First-principles data

* CsCuZn2Se3 (P42/mmc): HSE06 calculated E_g^dir 1.38 eV
* YAsTe (Pnma): r²SCAN B_0 68 GPa
* Sc2B3C9 (Pm): GGA-PBE enthalpy of formation -0.2 eV atom⁻¹
* Fe2OsAs6 (Pnnm), element: Fe: r²SCAN+U (U by linear response) band-gap energy from the r²SCAN meta-GGA corrected only by its own linear-response Hubbard U 0.87 eV
* CaRuGe (Pnma): r²SCAN mass per unit volume 6.30 g/cm3, E_coh per atom 4.57 eV atom⁻¹, DOS(E_F) 0.524 per eV per atom
* LaCeIr4P4 (P4mm): r²SCAN shear modulus μ 90 GPa, Young's modulus 233 GPa
* SrVHO2 (P4/mmm): r²SCAN linear response, Monte Carlo Néel temperature from linear-response theory 465 K; vs experiment: Néel temperature = 378 K
* FeSbO4 (Cmmm): r²SCAN+rVV10 maximum local magnetic moment 3.93 μ_B, saturation magnetization 0.00 T, FM stabilisation energy against the most favourable competing order -52 meV per magnetic atom
* Ag2SiP2 (I-42d): r²SCAN mass per unit volume 5.53 g/cm3, energy relative to competing phases -15 meV atom⁻¹, E_coh per atom 3.55 eV atom⁻¹
* SrEu2F6 (Immm): r²SCAN enthalpy of formation -4.1 eV atom⁻¹
* CoFeF6 (R-3): HSE06 calculated E_g 4.1 eV
* Be2SbF7 (C2/m): r²SCAN net magnetic moment μ 0.0 Bohr magnetons per atom